DFT results

TcFe2MnO6 in R3
functional: PBEsol with spin-orbit coupling in second variation
orbital magnetic moment of the most magnetic atom (PBEsol): 0.00 Bohr magnetons

ScAuTe3 in P2/m
functional: r²SCAN+rVV10
total magnetic moment per atom: 0.0 μ_B/atom

Zr2Co2In in P4/mbm, (201) surface
functional: r2SCAN meta-GGA
γ_surf: 1.8 J/m^2

Os4Cr3ScHg6Ba2O24 in R-3
functional: r²SCAN+rVV10
volume per atom: 12 Å³/atom

MgCu4O5 in C2/c
functional: r²SCANh
calculated band gap E_g: 2.5 eV

HgZn3S4 in Pmn21, (230) surface
functional: r2SCAN meta-GGA
γ_surf: 0.4 J/m^2

Mn3Nb2Si(0001) surface in P6_3/mmc
functional: r2SCAN meta-GGA
workfunction: 4.0 eV

ZrSi2S6 in P2/m
functional: r²SCAN+D4
volume per atom: 27 Å³/atom

SnMnZn2O6 in P222_1
functional: r²SCAN+U+rVV10
volume per atom: 11 Å³/atom

RuSrO5 in P6_422
functional: r2SCAN meta-GGA
D_calc: 3.75 g/cm³
decomposition energy (negative if stable): 53 meV atom⁻¹
atomization energy per atom: 4.69 eV/atom

Cu2Y in Imma
functional: r2SCAN meta-GGA
D_calc: 6.77 g/cm³
decomposition energy (negative if stable): -17 meV atom⁻¹
atomization energy per atom: 4.22 eV/atom
DOS at the Fermi level: 0.60 per eV per atom

GaRuO4 in I41md
functional: HSE06 hybrid DFT
calculated band gap E_g: 1.5 eV

TlO3H3 in R-3
functional: HSE06 hybrid DFT
calculated band gap E_g: 2.2 eV

LaRh4Si4 in I4/m, (100) surface
functional: r2SCAN meta-GGA
γ_surf: 0.8 J/m^2

NiCrC in Pbcm
functional: r2SCAN meta-GGA
largest atomic magnetic moment: 1.04 Bohr magnetons
saturation magnetic polarisation J_s: 0.00 T
magnitude of the spin polarisation P at the Fermi energy: 0.00 %
energy by which FM order is favored over the best competing order: -24 meV per magnetic atom

Al6In5SmO18 in Pmc2_1
functional: HSE06 hybrid DFT
remark: 4f levels left out
calculated band gap E_g: 4.3 eV